compound  space group  system  functional  remark  result
wurtzite AlN with 12.5% Be and 12.5% Zr on the cation sublattice  -  stress-free, one quasi-random Al36Be6Zr6N48 cell, single domain  DFT-LDA  not checked against measurements; linear only in small strains  piezoelectric stress coefficient e31 -0.82 C/m²; piezoelectric stress coefficient e15 -0.28 C/m²; thin-film piezoelectric stress constant e31,f (clamped) -2.00 C/m²
clean RuAl(110) slab  -  N atom (bonded to H and 2 Si) of intact adsorbed SiMe3(NHSiMe3), coverage 1.00 per nm²  r²SCAN ΔSCF on r²SCAN+rVV10 geometries  not checked against measurements; at best metastable, as a reacted form is lower  core-level N 1s binding-energy shift (relative to N bonded to H and 2 Si in gaseous SiMe3(NHSiMe3), after adding the adsorbate-free surface's work function) -0.58 eV; initial-state part of the N 1s shift (relative to N bonded to H and 2 Si in gaseous SiMe3(NHSiMe3), after adding the adsorbate-free surface's work function) 1.06 eV; final-state (screening) part of the N 1s shift (relative to N bonded to H and 2 Si in gaseous SiMe3(NHSiMe3), after adding the adsorbate-free surface's work function) -1.64 eV
reaction Ru(chd)(CO)3* + O* → Ru(cyclo[CH2CHCHCHCHCH])(CO)3* + OH* on Ru(0001) precovered with 5.0 O per nm²  -  1.59 nm² cell, chd: 1,3-cyclohexadiene  rev-vdW-DF2  this method missed its lab check on clean surfaces' barriers  transition-state energy relative to the separately adsorbed reactants 1.42 eV
β-Si3N4(0001) (NH2: 6.0 nm⁻², NH: 6.0 nm⁻²)  -  gain peak (mostly the scissor of NH2 bonded to Si) in the infrared difference spectrum (after less before, reacting groups only, field normal to the surface, 20 cm-1 line width) of the step N-H* + Hf(NEtMe)4 → N-Hf(NEtMe)3* + HNEtMe, 1.5 nm² cell  r²SCAN+rVV10  not checked against measurements; the product may have lower forms  IR intensity gain per cell, expressed as a single line of equal peak height 23 km/mol
Ru(0001), with a quarter layer of O in hcp hollows (2×2) versus amorphous SiO2 with 4.1 OH per nm²  -  initial uptake of bis(cyclopentadienyl)ruthenium with no inhibitor, precursor at 10 Pa  transition-state theory on optB88-vdW//r²SCAN+rVV10 (no better than guessing on published processes)  r2SCAN+rVV10 missed its lab check on sticking probabilities; first steps on ideal surfaces, not a film's selectivity; one patch of a glass that a learned potential made; the slab has a lower form; this approach missed its lab check on selectivity; uptake on O-covered Ru may be too high  log10 of the uptake rate on O-covered Ru over that on SiO2 (150 °C) 14.4; log10 of the uptake rate on O-covered Ru over that on SiO2 (250 °C) 11.6; log10 of the uptake rate on O-covered Ru over that on SiO2 (350 °C) 9.6
clean W(110)  -  N atom (bonded to C and N, and to W of the surface) of intact adsorbed 1,2,4-triazole, coverage 0.88 per nm²  RPBE ΔSCF on r²SCAN+rVV10 geometries  not checked against measurements  core-level N 1s binding-energy shift (relative to N bonded to C and N in gaseous triazole, after adding the adsorbate-free surface's work function) -2.26 eV
Sr-site-substituted SrTiO3 in the perovskite structure (1 Ba per 4 f.u.)  -  stress-free, space group Pm  DFT (PBEsol)  not checked against measurements; a lower form of the perovskite cell exists  min. optical phonon freq. at Γ (20 atoms/cell, no NAC) 35 cm-1; maximum zone-center optical frequency ω_max for the 20-atom cell excluding LO-TO splitting 814 cm-1
amorphous InGaZnO_x (In/Ga/Zn molar ratio 5/1/3)  -  Zn atom (bonded to 4 O at 1.89 to 2.06 Å), defect-free, quenched sample 3  LAK on r²SCAN geometries  such values missed their lab check; a learned potential made the glass  C_Q (e²qQ/h) of ⁶⁷Zn 24.0 MHz
Mo(110) with one top-layer Mo atom replaced by Sn  -  -  rev-vdW-DF2  -  vertical position of Sn above the clean surface's outermost atoms 0.56 Å; Sn displacement from the ideal lattice site 0.56 Å; r(Sn–nearest Mo) 2.88 Å; net charge on tin (Bader partitioning) -0.23 e; maximum displacement of the host atoms 0.11 Å
fcc Ir(111) / Rh2Si-terminated MnP-type RhSi(101) junction  -  listed from the bottom up, matched at 12:3 surface cells, strained by up to 1.8%, close-packed rows parallel  RPBE  the same calculation in r2SCAN missed its lab check; an idealized interface  work of adhesion between lower Ir and upper RhSi 2.94 J/m2
InGaZnO4 (amorphous, low density, 5.24 g/cm³)  -  Ga atom (with a share of the trapped electrons; neighbours O at 1.90, 1.92 and 1.95 Å; nearest metal Zn at 2.55 Å; 1.58 Å from the defect) at an O vacancy (charge 0; the missing O was bonded to 1 Ga and 2 Zn; nearest metals Ga at 1.6 Å, Zn at 1.7 Å, Zn at 2.1 Å, Zn at 2.9 Å and Ga at 3.0 Å)  r2SCAN meta-GGA  a learned potential made the glass; includes a lasting rearrangement of the glass  defect-induced increase in the s-electron population of the atom's sphere 0.10
monoclinic hafnium oxide  P2_1/c, #14  Ti at the Hf position, in its lowest form at each charge  HSEsol  the supercell may bias an open shell's anisotropy; not checked against measurements  ∂E^f/∂ε_biax, (001) plane, tensile ε > 0, q = -1, EF = VBM 25 meV/%; strain sensitivity of the charged-state formation energy at the VBM, q = -1, uniaxial tensile stress along [100], signed per unit tensile strain -41 meV/%
aqueous cleavage of the Ge-O bond of GeH2(GeH3)-OH (a cluster model of germanium) by HF2⁻  -  3 further explicit waters, etchant at 1 mol/L, associative path  PBE0-D3(BJ)/SMD//B3LYP-D4  this method missed its lab check; rough, as its top isn't a saddle  Δ‡G at 25 °C (greatest increase from the reactants or any preceding local minimum) 57.6 kJ mol⁻¹; log10 of the per-bond transition state theory rate in s⁻¹ at 25 °C in 1 M etchant 2.7
gas-phase dissociative ionization e⁻ + MoOCl(NEtMe) → MoO(NEtMe) + Cl⁺ + 2 e⁻  -  -  B2GP-PLYP-D3(BJ)//ωB97X-D3(BJ)  not checked against measurements; a ground state's spin is unsure  thermochemical threshold at 0 K 17.38 eV
Ga-site-doped GaAs (F-43m) with 6.9×10²⁰ Be atoms per cm³ (3.12% of that sublattice)  -  periodic array of neutral dopants, at the undoped r2SCAN lattice, no spin-orbit coupling  r2SCAN meta-GGA  not checked against measurements  Ω_cell × rms hole–dopant matrix element Mkk′ for k and k′ 0.55 Å⁻¹ apart at 0.27 eV from the band edge 20 eV Å³
gas-phase dissociation InMe2(CH2SiMe3)⁺ → InMe2 + CH2SiMe3⁺ (rearranged)  -  -  ωB97M-V//ωB97X-D3(BJ)  not checked against measurements  dissociation energy D_0 1.45 eV
a Si dangling bond (backed by two O and one Si) with B in place of the Si near the interface of SiO2 on Si0.75Ge0.25(110) strained to Si  -  1.4 Å into the amorphous SiO2 from interface 1  HISS  one site in one model; not checked against measurements  passivation reaction energy (negative if exothermic) exchanging atoms with α-rhombohedral B and Si (Fermi level at mid-gap of Si0.75Ge0.25) -1.01 eV
amorphous InGaZnO_x (In/Ga/Zn molar ratio 2/1/1)  -  O atom (bonded to 3 In and 1 Ga; 3.28 Å from the defect) at an O vacancy (charge 0; the missing O was bonded to 3 In; nearest metals In at 1.7 Å, In at 1.9 Å, In at 2.3 Å, In at 3.1 Å and Ga at 3.3 Å)  r2SCAN meta-GGA  such values missed their lab check; a learned potential made the glass  C_Q(¹⁷O) -2.00 MHz; quadrupole asymmetry parameter η 0.85
two-atom system of uncharged B and Xe in free space  -  lowest electronic state found, relative to the separate atoms  scalar-relativistic r²SCAN  not checked against measurements  interaction energy at a separation of 0.15 Å 8899.4 eV; interaction energy at a separation of 0.2 Å 5201.8 eV; interaction energy at a separation of 0.25 Å 3248.1 eV; interaction energy at a separation of 0.3 Å 2145.0 eV; interaction energy at a separation of 0.35 Å 1495.2 eV; interaction energy at a separation of 0.4 Å 1087.4 eV
the aqueous cleavage of the Si-Si bond of Si(SiH3)F2-SiH3 (a cluster model of silicon) by H3PO4  -  3 further explicit waters, etchant at 1 mol/L, associative path  PBE0-D3(BJ)/SMD//B3LYP-D4  this method missed its lab check; in ωB97M-V/SMD it lies below a neighboring minimum, so is no barrier from that side; the vibrations don't confirm a saddle  activation free energy from the separated reactants to the first transition state (Si–O bond formation) at 25 °C 19.0 kJ mol⁻¹
OH-covered wurtzite ZnO(0001) with 5.6 bridging OH groups per nm²  -  reaction O-H* + Sn(OMe)4 → O-Sn(OMe)3* + MeOH (first ligand exchange), 1.08 nm² cell  RPBE//r²SCAN+rVV10  r2SCAN+rVV10 missed its lab check on barriers; other bonds change too; the polar slab has an unscreened field  Ea (relative to the adsorbed state) 0.18 eV; overall energy barrier including desorption (largest rise from any state to a later one) 0.18 eV
amorphous InGaZnO_x (In/Ga/Zn molar ratio 1/2/1)  -  Zn atom (bonded to 3 O; to 4 O without the defect; 1.56 Å from the defect) at an O vacancy (charge 0; the missing O was bonded to 1 Ga and 3 Zn; nearest metals Zn at 1.5 Å, Zn at 1.6 Å, Zn at 1.6 Å, Ga at 2.7 Å and In at 3.5 Å)  LAK on r²SCAN geometries  such values missed their lab check; a learned potential made the glass  C_Q (e²qQ/h) of ⁶⁷Zn 24.2 MHz
GeH2/Cu(111), clean surface  -  coverage 1.14 per nm², intact  r²SCAN+rVV10  at best metastable, as a reacted form is lower in r2SCAN+rVV10  adsorbate net charge from Bader analysis -0.14 e; Δφ upon adsorption -0.07 eV
hydrolysis of the Si–C bond in Si(OH)3-CH2SiH3 (a cluster model of SiC or SiCO) by water in aqueous solution  -  1 further explicit water, in pure water, an alternative to the lowest path found, dissociative path  DLPNO-CCSD(T)/CBS//B3LYP-D4 plus ωB97M-V/SMD solvation  this method missed its lab check; rough, as a constrained structure stands in for a saddle  Δ‡G at 25 °C (greatest increase from the reactants or any preceding local minimum) 227.7 kJ mol⁻¹
N at the coincidence interface of Ru(0001) with bcc Ta(110)  -  one solute atom per 0.76 nm², matched at 6:5 surface cells, rotated by 19.5°, Ta strained by 0.2% and -1.8%  r2SCAN meta-GGA  not checked against measurements; an idealized interface, with no sites tried inside the Ta; the conductor would break within itself first  free-surface segregation energy from an interstitial site in bulk Ru (negative if bound) (solute on the Ta fracture surface) -5.07 eV
LaZnGa  P6_3/mmc, #194  r2SCAN structure  LAK  -  average Fermi velocity 5.17 ×10⁵ m/s
amorphous oxide of In and Zn in the atomic ratio 1:2  -  Zn atom (neighbours O at 1.89, 1.96 and 1.99 Å; H at 1.76 Å; nearest metal Zn at 2.86 Å; 1.76 Å from the defect) at an O vacancy holding one H (charge +1; as H on metal; the missing O was bonded to 1 In and 2 Zn; nearest metals Zn at 1.9 Å, In at 2.0 Å, Zn at 2.0 Å, In at 3.2 Å and Zn at 3.3 Å)  r2SCAN meta-GGA  not checked against measurements; a learned potential made the glass; without the cell's charged background, about 0.2 eV higher per unit of positive charge; with the core hole its sign may differ  initial-state Zn 1s core-level binding energy shift relative to the Zn average in the defect-free film 0.65 eV; Zn 1s binding energy shift in the initial-state approximation, relative to the same atom without the defect 0.97 eV
amorphous oxide of In and Ga in the atomic ratio 1:2  -  Ga atom (bonded to 4 O; 3.76 Å from the defect) at an O vacancy (charge +2; the missing O was bonded to 1 In and 2 Ga; nearest metals In at 1.9 Å, Ga at 2.0 Å, Ga at 2.1 Å, In at 3.3 Å and In at 3.4 Å)  r2SCAN meta-GGA  not checked against measurements; a learned potential made the glass; includes a lasting rearrangement of the glass; without the cell's charged background, about 0.2 eV higher per unit of positive charge; with the core hole its sign may differ  initial-state Ga 1s core-level binding energy shift relative to the Ga average in the defect-free film -0.07 eV; Ga 1s binding energy shift in the initial-state approximation, relative to the same atom without the defect -0.20 eV
the aqueous cleavage of the Ga-Sb bond of GaCl2(H2O)-SbH2 (a cluster model of GaSb) by HCl  -  3 further explicit waters, etchant at 1 mol/L, its parts already together, a path on which the metal first binds the new group  ωB97M-V/C-PCM//B3LYP-D4  this method missed its lab check; the change with temperature is unreliable; the metal has fewer neighbors than in many solids, so may react far more easily than its film; the metal may hold too few waters; ωB97M-V's barriers on metals are below measured ones  log10 k (Eyring, per bond, k in s⁻¹, 80 °C, 1 M preassociated etchant) 0.7
Sr-doped, O-deficient tetragonal Hf0.5Zr0.5O2 (P42/nmc) with Sr on 3.12% of cation sites and compensating vacancies on 1.56% of O sites  -  stress-free, one quasi-random Zr16Hf15SrO63 cell  DFT (PBEsol)  not checked against measurements  shortest pseudocubic lattice parameter 5.078 Å; intermediate edge length of the pseudocubic cell 5.081 Å; maximum pseudocubic lattice parameter 5.174 Å
non-polar orthorhombic HfO2 (space group Pbcn) doped with 6.25 cat.% Al and charge-balanced by oxygen vacancies on 1.56% of oxygen sites  -  clamped to the polar phase's (001) plane at 0% biaxial strain, in its own lowest orientation, one quasi-random Hf30Al2O63 cell  DFT (PBEsol)  not checked against measurements  energy relative to the polar orthorhombic Pca2_1 film 67.7 meV per formula unit
silicon  -  interstitial Tc, charge -1, spin 1, about Td symmetry  r²SCAN on HSE06 geometries  sensitive to the k-mesh  net unpaired spin on all silicon atoms combined 1.21 electrons; net unpaired spin on all technetium atoms combined 0.79 electrons